| Compound | Symmetry | System | Method | Remark | Result | experiment |
|---|---|---|---|---|---|---|
| tetragonal BaAl$_{2}$Zn$_{2}$ | No. 139 | - | DFT-PBEsol | - | ρ(300 K) 18.0 uOhm cm | - |
| trigonal Cu$_{2}$Ga$_{2}$Sn | No. 164 | - | DFT (r2SCAN) | - | density of states within about 0.2 eV of the Fermi energy 0.331 states/eV per atom; Drude ħω_p (rms average over x, y and z) 8.421 eV; unscreened plasma energy in the basal plane 8.037 eV; bare c-axis plasma frequency ω$_{p}$,c 9.141 eV; direction-averaged ρλ 8.603 10⁻¹⁶ Ω m²; in-plane ρλ product 9.411 10⁻¹⁶ Ω m² | - |
| HfZr2Ru3 | P4/mmm | -4.5% uniaxial strain along [001] | DFT (r2SCAN) | - | density of states within about 0.2 eV of the Fermi energy 0.284 states/eV per atom; strain energy 39.46 meV/atom; uniaxial normal stress (compression negative) -16.34 GPa | - |
| RbAu3Si | R3m | - | hybrid DFT (HSE06) | - | theoretical direct gap E$_{g}$,dir 0.304 eV | - |
| trigonal K$_{2}$Mg$_{2}$Si$_{2}$O$_{7}$ | No. 162 | - | DFT (r2SCAN) | without LO-TO splitting | highest phonon wavenumber at q = 0 (without LO–TO splitting) 937 1/cm | - |
| Be4SO3 | Amm2 | +2% biaxial strain in the (001) plane, other dimensions held | r2SCAN+D3(BJ) | - | strain energy 8.285 meV/atom; ⟨σ$_{∥}$⟩ (tension positive) 7.276 GPa | - |
| NbTiCN | P2/m | on the lattice of VTiCN | hybrid DFT (HSE06) | - | theoretical bandgap 0.00 eV | - |
| monoclinic InGa$_{5}$Se$_{5}$S | No. 8 | - | HSE06+D3(BJ) | - | incompressibility 37 GPa | - |
| Nb3Te | Pm-3n | - | DFT (LDA) | - | average volume per atom 17.3 Å³ per atom | - |
| CuAl2-type iron digermanide | - | under biaxial strain of +2.4% in the (110) plane | DFT (r2SCAN) | - | cell parameter a 5.975 Å; cell parameter along the c axis 5.027 Å; D$_{calc}$ 7.446 g cm⁻³; mean NN distance 2.558 Å; minimum first-shell coordination distance d$_{min}$ of Fe 2.513 Å; longest Fe–X distance (X = first-shell neighbor) 2.607 Å | unstrained FeGe2 (CuAl2 type, I4/mcm): a = 5.911, c = 4.951 Å; unstrained FeGe2 (tetragonal, I4/mcm): density 7.7 g/cm³ |
| orthorhombic Ru$_{3}$ZnAl$_{4}$ | No. 47 | - | TM | - | density of states within about 0.2 eV of the Fermi energy 0.327 states/eV per atom | - |
| triclinic Y$_{4}$Sc$_{2}$WO$_{12}$ | No. 1 | - | WC | doubtful: it includes the strain energy of another functional's geometry | mixing enthalpy with respect to R-3 Sc$_{6}$WO$_{12}$ and R-3 Y$_{6}$WO$_{12}$ 10.31 meV/atom | - |